Simulation summary

With vdW-DF-cx, we obtain for Y4ScSe4 in I4/m (remark: doubtful: it includes the strain energy of another functional's geometry) a formation energy of -1.6 eV/atom.
With HSE06 hybrid DFT, we obtain for a neutral Se vacancy (site 2 of 4) in Pb6SSe4Te in P1 (36-atom cell) a calculated widest gap near the Fermi level of 0.598 eV and a calculated gap between filled and empty levels of 0.598 eV.
Calculations on NiVO4(001) surface in #12 (6.0 Å slab) with r2SCAN meta-GGA yield an electron affinity of 7.0 eV.
Calculations on Ta3Pd in Pm-3n with r²SCAN+D3(BJ)-ATM yield a density of states within about 0.4 eV of the Fermi level of 0.954 states/eV per atom.